Computed values

formula; space group; system; theory; volume [A^3/atom]
V13S25; P-3, trigonal; -; DFT (r2SCAN); 18.3
BaCu2O4; Cmmm, orthorhombic; -; r2SCAN+U; 15.7
BaHg2S3; C2, monoclinic; -; r2SCAN+rVV10; 28.3
Li7Ru6O18; C2/m, monoclinic; -; DFT (r2SCAN); 10.6
RbZr4O2N3; R-3m; -; DFT (r2SCAN); 13.3
Sc26Zn27; Pm-3m; no spin; DFT (r2SCAN); 18.7
Bi12RuO20; I23, cubic; -; DFT (r2SCAN); 16.2
In24GeBi22Te; P4mm, tetragonal; -; r2SCAN+rVV10; 30.3
ordered Hf0.75Ti0.25; P63/mmc, hexagonal; -; DFT (r2SCAN); 21.0
LaIrSe3; Pnma, orthorhombic; -; r2SCAN+rVV10; 22.1
Pt6InSb; Fm-3m, cubic; -; DFT (r2SCAN); 16.3
Rb2CuSb; Cmcm, orthorhombic; -; DFT (r2SCAN); 36.3
Y9RhTe8; R-3, rhombohedral; -; r2SCAN+rVV10; 28.9
Hf2Ti3Sn4N3; R3m, rhombohedral; -; DFT (r2SCAN); 16.2
AgZn6AlTe2S6; Pmn21, orthorhombic; -; DFT (r2SCAN); 22.1
CaScO2; R-3m, rhombohedral; -; DFT (r2SCAN); 12.1
NbMoPt6; P4/mmm, tetragonal; -; r2SCAN+rVV10; 15.3
Fe3RuPd12; P4/mmm, tetragonal; -; DFT (r2SCAN); 14.5
Th2C; R-3m; -; r2SCAN+rVV10; 24.6
NaTl2SbTe3; P213, cubic; -; r2SCAN+rVV10; 33.8
NaNi2O4; R-3m, rhombohedral; -; r2SCAN+U; 10.9
Na3LuBi2Te6; C2/m, monoclinic; -; r2SCAN+rVV10; 31.6
TiGaSb; P4/nmm, tetragonal; -; DFT (r2SCAN); 19.3
Hf3ZrO8; P-1; -; r2SCAN+rVV10; 11.5